crystal	space group	case	functional	remark	result
Cu2CdGeTeS3	Cm	substitutional indium on the cadmium site (In_Cd)	DFT-HSE06	-	transition level above valence band (+1/0) 1.19 eV; transition level below conduction band (+1/0) 0.01 eV
gallium antimonide	-	antimony vacancy defect (Vac_Sb)	DFT-r2SCAN	v_Sb(-1) can rearrange into a lower defect; v_Sb can rearrange into a lower defect	transition level above valence band (+1/-1) 0.19 eV
Al(OH)2I·2H2O	C2/c	(010) surface, ending in 2 H over 2 O	r2SCAN+rVV10	-	surface energy 0.30 J/m2
SrRhSi2	P21/m	(100) slab, Sr-terminated, with Si beneath	DFT-r2SCAN	-	outer atoms move out from slab middle (Sr) -0.11 Å